DFT results

With HSE06 on r²SCAN geometries, we obtain for an O atom (neighbours Ga at 1.86 Å (which has 3 O), Ga at 1.88 Å (4 O), In at 2.08 Å (5 O); 2.97 Å from the defect) at an O vacancy (charge +1; the missing O was bonded to 2 In and 1 Ga; nearest metals Ga at 1.8 Å, In at 2.3 Å, In at 2.4 Å, Ga at 3.2 Å and In at 3.4 Å) in low-density a-InGaZnO$_4$ (ρ = 5.24 g/cm³) (remark: a learned potential made the glass; this form is never the stable one in HSE06) a s-projected atomic spin population (PAW sphere) of 0.005 electrons and a p contribution to the atom's net spin in its projector augmented-wave (PAW) sphere of 0.040 electrons.